DFT results

[r2SCAN+rVV10] W (110), bare, reaction EtSH → C2H5S* + H* (by C-H scission; EtSH = ethanethiol), cell footprint 1.13 nm²: Bader charge on the reacting W atom in the transition state = 0.26 e, Bader charge on the reacting C atom in the transition state = -0.21 e, Bader charge on the reacting H atom in the transition state = -0.16 e